Simulation summary

HSE predicts that a neutral He interstitial defect (He_i) in Rb2Mg3GeP4 (C222) (30-atom cell, from the pure elements) (remark: doubtful: it includes the strain energy of another functional's geometry) has an E_form of 0.47 eV. GGA-PBEsol gives a neutral Cu vacancy in TiNi5Cu2 (I4/mmm) (32-atom cell, from the pure elements) an E_form of 1.63 eV. HSE predicts that a neutral Ga vacancy (V_Ga) (next to 4 Au and 6 Cu) in Au3Cu7Ga4 (P-1) (28-atom cell, from the pure elements) (remark: doubtful: it includes the strain energy of another functional's geometry) has an E_form of 1.02 eV. HSE gives a neutral Al vacancy (V_Al) (site 3 of 4) in ordered Ba0.25Ca0.75Al2 (R3m) (48-atom cell, from the pure elements) (remark: doubtful: it includes the strain energy of another functional's geometry) an E_form of 1.22 eV. DFT-LDA predicts that a neutral In-on-Ga antisite (In_Ga) in ordered In0.25Ga0.5Al0.25As (C2/m) (32-atom cell, from the pure elements) (remark: doubtful: it includes the strain energy of another functional's geometry) has an E_form of 0.04 eV. r²SCAN gives a neutral vanadium vacancy (Vac_V) in V3Ir4Al8 (Pm-3m) (30-atom cell, from the pure elements) an E_form of 0.71 eV. HSE gives a neutral F vacancy (3-fold site) in Sr2CuF6 (Cmce) (36-atom cell, from the pure elements) (remark: doubtful: it includes the strain energy of another functional's geometry) an E_form of 4.38 eV. r²SCAN+D3(BJ)-ATM gives a neutral As vacancy (V_As) (site 3 of 4) in In3Ga3As4Sb2 (Pm) (24-atom cell, from the pure elements) an E_form of 2.37 eV.